{"formula": "FeCo2Pt5Ni2", "sg": "P4/mmm", "xc": "DFT-r2SCAN", "incompressibility [GPa]": 230}